r2SCAN run on Ir₃Co (C2/m), Pd(Ir) center (next to 3 Co and 9 Ir), 1 out of 27 (remark: doubtful: it includes the strain energy of another functional's geometry) finished: substitution energy E_sub = 0.3 eV